First-principles data

| Crystal | Space group | Theory | B_0 [GPa] |
|---|---|---|---|
| Al₂CO | #166 | DFT-PBEsol | 195 |
| AsCdPSi | #24 | DFT-r2SCAN | 76 |
| LaMo₅ | #123 | DFT-PBEsol | 156 |
| Br₃ClF₄KRb₃ | #38 | DFT-PBEsol | 21 |
| AgAl₆CuW₄ | #12 | DFT-PBEsol | 172 |
| Ag₃CaGa | #107 | DFT-PBEsol | 71 |
| CaIrNiSi₂ | #119 | PET-OMat-S (machine-learned potential) | 119 |
| InNO₂Zn₂ | #36 | PET-OMat-S (machine-learned potential) | 120 |
| MgPd2Sb | Fm-3m | DFT-r2SCAN | 119 |
| W3Ta | Ama2 | EAM (force field) | 241 |
| AlBa₂O₆Ta | #225 | PET-OMat-S (machine-learned potential) | 162 |
| MgSe₂Zn | #156 | DFT-PBEsol | 55 |
| AlMg₂NaSe₄ | #121 | PET-MAD-S 1.6 (machine-learned potential) | 42 |
| TiVW | #156 | MACE-MPA-0 (machine-learned potential) | 176 |
| AlHfO₆Sr₂ | #225 | DFT-r2SCAN | 172 |
| AlAs₆Ga₅ | #21 | DFT-PBEsol | 70 |